Simulation summary

We ran DFT (r2SCAN) on CaCu6As2 (P4/mmm) and found that its V/N is 15 Å³ per atom. When CuCd₂InSe₄ (Cm, #8) is calculated with r2SCAN+rVV10, the V/N is 26 Å³ per atom. We ran DFT (r2SCAN) on MgRhSi (Pnma, #62) and found that its V/N is 15 Å³ per atom. When Cs₁₆KCu₁₅Se₁₆ (C2/m, #12) is calculated with HSEsol, the V/N is 33 Å³ per atom. When PbAl₂S₄ (Cccm, #66) is calculated with DFT (r2SCAN), the V/N is 23 Å³ per atom. When Sc₃₁PdAg₃₂ (Im-3m, #229) is calculated with DFT (PBEsol), the V/N is 19 Å³ per atom. We ran DFT (r2SCAN) on Ta₂VIr (Fm-3m, #225) and found that its V/N is 16 Å³ per atom. We ran DFT (r2SCAN) on LaBi (Fm-3m) and found that its V/N is 37 Å³ per atom.